DFT (PBE) run on Ca2PbSnO6 (space group C2/m, no. 12) finished: E_f = -1.96 eV per atom
r²SCAN+rVV10 run on Ni2GeSi (space group Pmm2, no. 25) (remark: doubtful: it includes the strain energy of another functional's geometry) finished: E_f = -0.23 eV per atom
DFT (PBE) run on ScMnGe2Si (space group Cmmm) finished: E_f = -0.27 eV per atom
DFT (PBEsol) run on Co2PtMn (space group Pmmm, no. 47) (remark: not the ground state) finished: E_f = 0.02 eV per atom
r2SCAN meta-GGA run on BiO2 (dibismuth tetroxide) (space group P42/mnm, no. 136), rutile-type starting structure finished: E_f = -1.04 eV per atom
revPBE run on PdNi3Ge4 (space group Pm, no. 6) finished: E_f = -0.25 eV per atom
SevenNet-l3i5 (machine-learned potential) run on NiAs-type nickel bismuthide (space group P63/mmc, no. 194) finished: E_f = -0.03 eV per atom [observed: formation enthalpy -7.8 kJ/mol, or -0.0404 eV/atom]
WC run on SrHg2As2 (space group P-3m1, no. 164) (remark: doubtful: it includes the strain energy of another functional's geometry) finished: E_f = -0.45 eV per atom